DFT results

1. AlGa₃P₃As [Amm2], uniaxial [100] strain of -1.2%: GFN1-xTB (tight binding) cell volume per atom 22.3 A^3/atom
2. SnZrBa₂O₆ [Fm-3m]: PBE cell volume per atom 14.9 A^3/atom
3. Ca₂BaF₆ [P-3m1], P-3m1 atomic arrangement with 17% mixed pairs: PET-MAD-S 1.6+D3(BJ) (machine-learned potential) cell volume per atom 15.4 A^3/atom
4. Hf₂AgSb₃ [P-4m2]: PET-OMat-S (machine-learned potential) cell volume per atom 23.0 A^3/atom